PbSi4C (space group Imm2) (-3.6% uniaxial strain along [010]) was studied in HISS, where its density of states within about 0.2 eV of the Fermi energy equals 0.181 states/eV per atom, its strain energy equals -9.311 meV atom⁻¹ and its longitudinal stress in uniaxial tension (+) or compression (−) equals -4.319 GPa.

Within LDA, Zr₂N (space group No. 164) is found to have a density of states within about 0.2 eV of the Fermi energy of 1.018 states/eV per atom and an average Fermi velocity of 2.565 10⁵ m/s.

Within WC, MnFeZn4 (space group P4/mmm) is found to have a density of states within about 0.2 eV of the Fermi energy of 0.482 states/eV per atom, a spin polarization near the Fermi level of -16.59 % and a maximum local spin moment of 2.595 Bohr magnetons.

TiMoSi (space group No. 46) was studied in AM05, where its density of states within about 0.2 eV of the Fermi energy equals 0.704 states/eV per atom.

Within TM, BaCaPtGa (space group R3m) is found to have a density of states within about 0.2 eV of the Fermi energy of 0.964 states/eV per atom.

Ti₄PtLi (space group No. 123) was studied in r2SCAN+SOC, where its density of states within about 0.2 eV of the Fermi energy equals 0.544 states/eV per atom.

RbIr₂As₂ (space group No. 139) was studied in GGA-PBEsol, where its density of states within about 0.2 eV of the Fermi energy equals 0.285 states/eV per atom.

Within r²SCAN, TaWNb₂C₄ (space group No. 156) is found to have a density of states within about 0.2 eV of the Fermi energy of 0.626 states/eV per atom.

Ti3Te (space group Pm-3n) was studied in r²SCAN, where its density of states within about 0.2 eV of the Fermi energy equals 1.438 states/eV per atom.

MgHf₂C (space group No. 160) was studied in GGA-PBEsol, where its density of states within about 0.2 eV of the Fermi energy equals 0.632 states/eV per atom, its average Fermi velocity equals 3.318 10⁵ m/s, its polycrystalline shear modulus in the Voigt-Reuss-Hill approximation equals 34.01 GPa, its Young's modulus (Voigt–Reuss–Hill average) equals 91.85 GPa, its c11 equals 225.3 GPa and its c12 equals 82.14 GPa.

Within MGGAC, CrNi₅ (space group No. 65) is found to have a density of states within about 0.2 eV of the Fermi energy of 0.849 states/eV per atom, a spin polarization near the Fermi level of 3.95 % and a maximum local spin moment of 2.482 Bohr magnetons.

Within GGA-PBEsol, LaPdSi (space group No. 109) (+2.25% axial strain along [110] at fixed cross-section) is found to have a density of states within about 0.2 eV of the Fermi energy of 0.637 states/eV per atom, a strain energy of 4.633 meV atom⁻¹ and a longitudinal stress in uniaxial tension (+) or compression (−) of 2.977 GPa.

BaPtGa (space group No. 194) (cell parameters taken from SrPtGa) was studied in vdW-DF2, where its density of states within about 0.2 eV of the Fermi energy equals 0.675 states/eV per atom.

Within HSE06, calcium nickel nitride (space group No. 131) is found to have a density of states within about 0.2 eV of the Fermi energy of 0.369 states/eV per atom.

Within rev-vdW-DF2, TiTaCo₂Si₂ (space group No. 38) ((010) in-plane biaxial strain of -1.2%) is found to have a density of states within about 0.2 eV of the Fermi energy of 0.791 states/eV per atom, a strain energy of 1.326 meV atom⁻¹ and an average of the two in-plane principal stresses (tension taken as positive) of -1.429 GPa.

ZnGePAs (space group No. 160) (at 2 gigapascals) was studied in OFR2, where its density of states within about 0.2 eV of the Fermi energy equals 0.059 states/eV per atom.

Mg₃Pt₂Au (space group No. 123) ((110) in-plane biaxial strain of -1.5%) was studied in GGA-PBEsol, where its density of states within about 0.2 eV of the Fermi energy equals 0.236 states/eV per atom, its strain energy equals 4.428 meV atom⁻¹ and its average of the two in-plane principal stresses (tension taken as positive) equals -3.051 GPa.

Within PBEsol+SOC, CrRu₂Ga (space group No. 225) is found to have a density of states within about 0.2 eV of the Fermi energy of 0.897 states/eV per atom, a maximum local spin moment of 1.401 Bohr magnetons and a magnitude of the largest atomic orbital magnetic moment of 0.016 Bohr magnetons.

NiAs-type RhBi (space group P63/mmc) was studied in r2SCAN+SOC, where its density of states within about 0.2 eV of the Fermi energy equals 0.607 states/eV per atom and its average Fermi velocity equals 6.075 10⁵ m/s.

SrLa3Zn2 (space group P4/mmm) was studied in WC, where its density of states within about 0.2 eV of the Fermi energy equals 1.285 states/eV per atom.

Within LDA, Ti6PdIn (space group Pm-3) (remark: doubtful: the average over energy may be far from the value at the Fermi level itself, and can even change the other way) is found to have a density of states within about 0.2 eV of the Fermi energy of 1.220 states/eV per atom.

Within GGA-PBEsol, MoCo₂Al₃ (space group No. 123) is found to have a density of states within about 0.2 eV of the Fermi energy of 0.755 states/eV per atom.

Ti₃Mo₄ (space group No. 166) was studied in r²SCAN, where its density of states within about 0.2 eV of the Fermi energy equals 1.158 states/eV per atom.

FeCo₄Ga₃ (space group No. 123) was studied in rev-vdW-DF2, where its density of states within about 0.2 eV of the Fermi energy equals 0.565 states/eV per atom, its spin polarization near the Fermi level equals 3.47 % and its maximum local spin moment equals 2.737 Bohr magnetons.